First-principles data

PBE+D3(BJ) gives NbMoS4 (Cm) an a-axis lattice constant of 11.82 Å, a cell length b of 3.233 Å, a cell length c of 5.609 Å, a mass per unit volume of 4.976 g/cm³, a mean nearest-neighbor separation of 2.415 Å and a lattice parameter β (conventional cell) of 99.09 deg. PBE+D3(BJ) gives a 2D sheet of ordered Hf₀.₅Zr₀.₅S₂ (C2/m) (3-layer slab) a mean nearest-neighbor separation of 2.544 Å, a distance between the outermost atomic planes of 14.42 Å and a mean interlayer d-spacing of 5.750 Å.